At the mTASK level, Au2Al2SSe3 [C2] shows a hole mass (harmonic mean over directions) of 1.123 m_e.

According to DFT-HSE06, Co4Si [I4/m] has a theoretical band gap of 0.00 eV.